DFT results

Crystal & Symmetry & System & Functional & Result \\
\hline
Zn3La2Ba & P4/mmm & - & PET-MAD-S 1.6 (machine-learned potential) & average volume per atom 28.5 Å³/atom \\
(001) BiIrSe surface & P2_13 & film thickness 6.3 Å & HSE06 hybrid DFT & E_surf 0.93 J/m2 \\
(001) Sr3Si2As4 surface & C2/c & film thickness 9.3 Å & DFT-LDA & electron affinity (EA) 3.15 eV \\
NbTi4CN4 & I4/mmm & - & HISS & DOS within ~0.2 eV of EF 0.315 states/eV per atom \\